Simulation summary

At the HSE06 ΔSCF on r2SCAN+rVV10 geometries level, a C atom (in C4H12HfN2; bonded to 3 H and N; one of 4 alike) of the adsorbed product of the step Hf(NMe2)3* → Hf(NMe2)2* + NMe2* (earlier: Hf(NMe2)4 dissociates at its bond to NMe2) on bare monoclinic-phase HfO2 (-111) substrate (adsorbate coverage of 0.76 per nm²) (remark: its lab check passed, but had no case like this; the product may have lower forms) shows a C 1s BE (vs. E_vac of the adsorbate-free surface, one-point calibration to experiment) of 290.31 eV.